| Crystal | Space group | Case | measured | Functional | Remark | Result |
|---|---|---|---|---|---|---|
| cubic titanium monocarbide | - | La_Ti, sublattice concentration 1/16 | - | r²SCAN | - | cell length a 4.407 angstrom; doped-site bond distance d_avg, averaged over the 6 nearest neighbours 2.359 angstrom; volume change per atom 5.618 % |
| Bi2SnY4 | No. 122 | Al_Sn, sublattice concentration 1/4 | - | r²SCAN | - | cell length a 9.301 angstrom; unit-cell parameter c 9.421 angstrom; doped-site bond distance d_avg, averaged over the 8 nearest neighbours 3.151 angstrom; volume change per atom -0.348 % |
| CaGe2O5 | P-1 | Cr substituting for Ca, 1 in 4 | - | r²SCAN | - | cell length a 5.345 angstrom; lattice parameter b 5.530 angstrom; unit-cell parameter c 6.915 angstrom; doped-site bond distance d_avg, averaged over the 8 nearest neighbours 2.456 angstrom; volume change per atom -1.599 % |
| C15 Cr2Nb | No. 227 | Re_Cr, sublattice concentration 1/16 | - | r²SCAN | - | cell length a 6.941 angstrom; doped-site bond distance d_avg, averaged over the 6 nearest neighbours 2.514 angstrom; volume change per atom 1.216 % |
| TiGeO4 | Pmmm | Ga substituting for Ti (site 1 of 2), 1 in 8 | - | r²SCAN | - | cell length a 2.902 angstrom; lattice parameter b 6.391 angstrom; unit-cell parameter c 6.394 angstrom; doped-site bond distance d_avg, averaged over the 6 nearest neighbours 1.952 angstrom; volume change per atom -0.061 % |
| CoTi | No. 221 | - | a = 2.986 Å (CsCl type) | PBEsol | - | cell length a 2.940 angstrom |
| nickel metavanadate | No. 15 | - | - | HSE06 | - | cell length a 9.910 angstrom; lattice parameter b 8.928 angstrom; unit-cell parameter c 5.752 angstrom |
| MoP3TaW | No. 187 | Zr_Ta (site 1 of 2), sublattice concentration 1/6 | - | r²SCAN | - | cell length a 3.264 angstrom; unit-cell parameter c 19.50 angstrom; doped-site bond distance d_avg, averaged over the 6 nearest neighbours 2.585 angstrom; volume change per atom 0.893 % |
| ordered Hg0.25Zn0.75Se | No. 156 | - | - | HSE06 | - | cell length a 4.102 angstrom; unit-cell parameter c 13.54 angstrom; theoretical density 5.996 g/cm^3; ⟨dNN⟩ 2.492 angstrom; minimum atomic pair distance r_min 2.466 angstrom |
| L12 AgPt3 | No. 221 | Pd_Pt, sublattice concentration 1/24 | - | r²SCAN | - | cell length a 3.967 angstrom; doped-site bond distance d_avg, averaged over the 12 nearest neighbours 2.805 angstrom; volume change per atom -0.061 % |
| Ag2BeGeSe4 | No. 82 | S_Se, sublattice concentration 1/16 | - | r²SCAN | - | cell length a 5.922 angstrom; unit-cell parameter c 10.40 angstrom; doped-site bond distance d_avg, averaged over the 4 nearest neighbours 2.372 angstrom; volume change per atom -0.919 % |
| CoCu2Pd9 | No. 123 | - | - | r²SCAN | not the ground state | cell length a 3.845 angstrom; unit-cell parameter c 11.52 angstrom |